Compound & Symmetry & Method & Result \\
\hline
Mn2Ga2S5 & P-3m1 & r²SCAN+SOC & magnetocrystalline anisotropy K 0.093 MJ/m³; magnetocrystalline energy 0.052 meV per magnetic atom \\
Mn$_{2}$O$_{14}$P$_{4}$Sr & P-1 & r²SCAN+U & 3d orbital population per Mn atom (occupied states) 4.8; band center ε_3d − E$_{VBM}$ of occupied Mn states -3.59 eV; 3p orbital population per P atom (occupied states) 1.1; band center ε_3p − E$_{VBM}$ of occupied P states -5.95 eV; 2p orbital population per O atom (occupied states) 5.1; band center ε_2p − E$_{VBM}$ of occupied O states -3.59 eV \\
AlCrMo & I4mm & r²SCAN & compression modulus 159 GPa \\
FeHfMnTi & F-43m & r²SCAN & reflectance dip wavelength 440 nm; reflectance at the dip minimum 42 % \\
Ba2MgAg6Al & R-3m & r²SCAN & DOS at the Fermi level 0.48 per eV per atom \\
C$_{5}$H$_{3}$NOS & P2$_{1}$/c & r²SCAN+rVV10 & energy above the hull (EAH) 338 meV per atom; cohesive energy 5.14 eV/atom; calculated density 1.56 g/cm^3 \\
Ga$_{2}$La$_{3}$Si & Pnma & r²SCAN & principal EFG component V$_{zz}$ at the Si site -2.84 ×10²¹ V/m²; EFG asymmetry (Si) 0.29 \\
Ge$_{2}$MnRh$_{4}$ & R-3m & r²SCAN & Drude plasma frequency 4.01 eV; square root of the mean-square Fermi velocity 5.39 ×10⁵ m/s; ρ$_{0}$ × λ 17.2 ×10⁻¹⁶ Ω m²; plasma frequency along the direction where it is lowest 2.49 eV; largest principal value of ω$_{p}$ 4.58 eV; resistivity–mean free path product along the best axis 13.4 ×10⁻¹⁶ Ω m² \\
Ba$_{2}$Be$_{2}$CeP$_{4}$ & C2/m & r²SCAN & band center ε_3p − E$_{VBM}$ of occupied P states -1.85 eV \\
Co$_{5}$Pt & Amm2 & r²SCAN+SOC & magnetocrystalline anisotropy K 4.01 MJ/m³; magnetocrystalline energy 0.35 meV per magnetic atom; anisotropy field 6.3 T; hardness parameter κ 1.40; theoretical maximum energy product 514 kJ/m³; spin magnetization μ₀M 1.61 T \\
Ca6Cu2Ag & Immm & r²SCAN & average volume of calcium atoms by Bader partitioning 19.6 Å^3; average volume of copper atoms by Bader partitioning 38.4 Å^3; average volume of silver atoms by Bader partitioning 56.1 Å^3 \\
InLi$_{2}$S$_{4}$Tl & I-4 & r²SCAN shifted to the HSE06 gap & static index of refraction (electronic only) 2.30; high-frequency dielectric constant ε$_{∞}$ 5.28; n at 589 nm 2.49; optical birefringence (λ → ∞) 0.000; birefringence at 589 nm 0.000; lowest photon energy with direct absorption coefficient α$_{dir}$ ≥ 1 μm⁻¹ 2.60 eV \\
Sr2PdZn4Ge3 & P-4m2 & r²SCAN & strontium 4d density of states at the Fermi energy per eV per strontium atom 0.40; palladium 4d density of states at the Fermi energy per eV per palladium atom 0.17; zinc 3d density of states at the Fermi energy per eV per zinc atom 0.013; germanium 4s density of states at the Fermi energy per eV per germanium atom 0.017; germanium 4p density of states at the Fermi energy per eV per germanium atom 0.38 \\
F$_{4}$H$_{2}$Pb & Fddd & r²SCAN & energy offset between the first and second valence bands 0.93 eV \\
barium cerium(IV) phosphate & C2 & r²SCAN & nearest-neighbour bond length d(P–O) 1.51 Å; nearest-neighbour bond length d(Ce–O) 2.28 Å; nearest-neighbour bond length d(Ba–O) 2.73 Å \\
La$_{2}$NiSi$_{3}$ & Fmmm & r²SCAN & Drude plasma frequency 2.66 eV; square root of the mean-square Fermi velocity 2.83 ×10⁵ m/s; ρ$_{0}$ × λ 21.7 ×10⁻¹⁶ Ω m²; plasma frequency along the direction where it is lowest 2.58 eV; largest principal value of ω$_{p}$ 2.70 eV; resistivity–mean free path product along the best axis 19.8 ×10⁻¹⁶ Ω m² \\
Pd8Ga2Sb & C2/m & r²SCAN & Drude plasma frequency 4.91 eV; square root of the mean-square Fermi velocity 6.12 ×10⁵ m/s; ρ$_{0}$ × λ 13.3 ×10⁻¹⁶ Ω m²; plasma frequency along the direction where it is lowest 4.41 eV; largest principal value of ω$_{p}$ 5.28 eV; resistivity–mean free path product along the best axis 12.0 ×10⁻¹⁶ Ω m² \\
MgF$_{2}$·2H$_{2}$O & C2/m & r²SCAN+rVV10 & principal EFG component V$_{zz}$ at the F site -2.08 ×10²¹ V/m²; EFG asymmetry (F) 0.83 \\
GeLa$_{6}$Zn$_{23}$ & Fm-3m & r²SCAN & volume-specific absorption cross-section σ$_{abs}$/V of a small sphere in H₂O (400–700 nm) 13 μm²/μm³; volume-specific absorption cross-section σ$_{abs}$/V of a small sphere in H₂O (700–1350 nm) 3.9 μm²/μm³ \\
MnNbP & P2$_{1}$/m & r²SCAN & 4d orbital population per Nb atom (occupied states) 4.5; centroid of the occupied Nb 4d PDOS (E$_{F}$ = 0) -3.24 eV; 3d orbital population per Mn atom (occupied states) 5.8; centroid of the occupied Mn 3d PDOS (E$_{F}$ = 0) -2.57 eV; 3p orbital population per P atom (occupied states) 3.7; centroid of the occupied P 3p PDOS (E$_{F}$ = 0) -5.48 eV \\
PdIr2S4 & Pnma & r²SCAN & electron effective mass along b 0.68 m0; a-axis electron effective mass 0.99 m0; electron m* (∥ c) 1.5 m0 \\
Cd$_{2}$GaLiSe$_{4}$ & I-4 & r²SCAN+rVV10 & Pugh ratio (K/G) 2.75; longitudinal acoustic velocity 3.73 km s⁻¹; sound velocity v$_{T}$ (shear mode) 1.85 km s⁻¹; v$_{m}$ 2.07 km s⁻¹; Debye temperature (Θ$_{D}$) 210 K; minimum lattice thermal conductivity 0.48 W m⁻¹ K⁻¹ \\
Ga$_{2}$NiY$_{2}$ & C2/m & r²SCAN & DOS at the Fermi level 0.54 per eV per atom \\
Ca$_{2}$K$_{3}$PaS$_{6}$ & C2/m & HSE06 & calculated smallest direct gap 3.56 eV; calculated electronic band gap E$_{g}$ with SOC included 3.46 eV; calculated minimum direct band gap with spin-orbit coupling 3.46 eV \\